First-principles data

Within r²SCAN, the (101) Sr2FeReO6 surface (space group No. 87) (terminated by O over SrO, O and Re) is found to have a work function of 2.94 eV. A Sn_Bi center in BaBi2B4O10 (space group No. 14) (reduced coordinates (0.27, 0.65, 0.63), position 4e) was studied in DD-RSH-CAM, where its (+/0) CTL above the VBM equals 2.87 eV, its (+/0) CTL below the CBM equals 3.01 eV, its (0/-) CTL above the VBM equals 3.11 eV and its (0/-) CTL below the CBM equals 2.77 eV. Within HSE, Ag vacancy in CaAg2O4 (space group I41/a) is found to have a (3+/2+) CTL above the VBM of 0.32 eV, a (3+/2+) CTL below the CBM of 2.16 eV, a (2+/+) CTL above the VBM of 1.11 eV, a (2+/+) CTL below the CBM of 1.37 eV, a (+/0) CTL above the VBM of 1.67 eV and a (+/0) CTL below the CBM of 0.81 eV. Within r²SCAN, the (11-20) Rh3Se8 surface (space group No. 148) (terminated by RhSe2 over Se) is found to have a work function of 5.07 eV. the (110) ε-Bi2O3 surface (space group No. 56) (terminated by BiO over BiO and 2 O, from the bulk band edges) was studied in r²SCAN, where its electron affinity (EA) equals 2.59 eV. Mo on W's site in W2MoSe6 (space group P-6m2) (in the growth that favours it most) was studied in r²SCAN+rVV10 with HSE06 band edges, where its defect formation enthalpy with the Fermi energy at midgap equals -0.04 eV. Within HSE, the Ti_Hf–Si_Hf center in zircon-type HfSiO4 (remark: the host may rearrange around Si_Hf–Ti_Hf(+2)) is found to have a total magnetisation (charge state +2) of 2 μ_B. Within r²SCAN+rVV10, the (10-12) NiAs-type MgTe surface (terminated by Te over 2 Mg) is found to have a γ_surf of 0.55 J m⁻². Within r²SCAN, the (01-15) LuCuO2 surface (space group No. 166) (terminated by a half-occupied layer of Cu over LuO2) is found to have an E_CBM − ESS (lowest unoccupied surface state) of 0.86 eV and a mean of the two principal surface stresses (tension positive) of 1.0 N/m. The (001) surface of Hf5S8 (space group C2/m) (ending in 2 S over 3 Hf) was studied in r²SCAN, where its work function equals 4.07 eV. An Er-on-Cu substitution in monoclinic Cu6Zn3Sn3Se4S8 (space group Cm) (Wyckoff position 4b at (0.34, 0.24, 0.67), most favourable chemical potential limit for the defect) was studied in r²SCAN with HSE06 band edges (remark: further charges may be stable), where its defect formation energy at the valence band maximum (q = +2) equals 1.34 eV and its defect formation energy at the valence band maximum (q = 0) equals 3.01 eV. Within r²SCAN+rVV10 with HSE06 band edges, an In_Cd center in ordered Mg0.5Cd0.5Se (space group No. 160) (defect formation energy minimized over growth conditions) (remark: further charges may be stable) is found to have a defect formation energy at the valence band maximum (q = +1) of -1.42 eV and a defect formation energy at the valence band maximum (q = -1) of 3.53 eV. Within r²SCAN+rVV10, TeS2 (space group No. 164) is found to have an energy above the ground-state hull of 85 meV atom⁻¹, an atomization energy per atom of 2.80 eV atom⁻¹, a volumetric mass density of 4.32 g/cm³ and a SOC-corrected formation energy of 0.100 eV atom⁻¹. YCu6O8 (space group Fm-3m) was studied in r²SCAN, where its calculated energy gap equals 0.00 eV. Within HSE, the (10-11) BaMgNiF6 surface (space group No. 163) (terminated by F over F and Ni, from the bulk band edges) is found to have an electron affinity (EA) of 1.43 eV. Within r²SCAN, a disordered solid solution of Cu2Cd0.333Mg0.667SiSe4 (space group No. 31) is found to have a mixing enthalpy ΔH_mix of 0.3 meV atom⁻¹, a regular-solution interaction parameter of 0.010 eV per shared site, a volumetric mass density of 4.93 g/cm³ and a (V − V_Vegard)/V_Vegard of 0.0 %. Within r²SCAN with HSE06 band edges, an Al_Si center in chalcopyrite BeSiN2 (remark: further charges may be stable) is found to have a (0/-) CTL above the VBM of 0.95 eV and a (0/-) CTL below the CBM of 3.92 eV. Within r²SCAN+rVV10, the (10-2) Tl2CeP2S7 surface (space group No. 14) (terminated by Tl over S) is found to have an outward relaxation of surface Tl atoms relative to the slab center of -0.34 Å. Within HSE, the Be_Ga–As_N center in α-GaN (remark: As_N–Be_Ga(+4) can rearrange into a lower defect; As_N–Be_Ga(+4) has rearranged away from the named sites; As_N–Be_Ga(+4) may not be converged; As_N–Be_Ga can rearrange into a lower defect) is found to have a (4+/2+) CTL above the VBM of 0.24 eV and a (4+/2+) CTL below the CBM of 2.96 eV. Within r²SCAN+rVV10, the (01-11) PdTe2 surface (space group No. 164) (terminated by Te over Pd) is found to have a γ_surf of 0.60 J m⁻². ZnO (space group F-43m) was studied in r²SCAN, where its E_form equals -1.63 eV atom⁻¹. As measured, ZnO (P63mc) has a formation enthalpy of -83.17 kcal/mol (powder, 298 K, inactive, BET 0.5 m2/g). Within r²SCAN, the (110) double perovskite Ba2MgWO6 surface (space group No. 225) (terminated by 2 O over Ba2MgWO2, from the bulk band edges) is found to have an ionization potential of 6.22 eV. Within r²SCAN, the (0001) rhombohedral HoOF surface (terminated by F over Ho) is found to have a γ_surf of 0.55 J m⁻². A V_Si center in Ca4SiN4 (space group No. 14) was studied in HSE, where its (4+/3+) CTL above the VBM equals 0.31 eV, its (4+/3+) CTL below the CBM equals 2.15 eV, its (3+/2+) CTL above the VBM equals 0.81 eV, its (3+/2+) CTL below the CBM equals 1.65 eV, its (2+/+) CTL above the VBM equals 1.28 eV and its (2+/+) CTL below the CBM equals 1.18 eV.